Simulation summary

Q: What does HSE06 give for PbLu2Te4 in C2/m?
A: The calculated band gap E_g is 2.0 eV.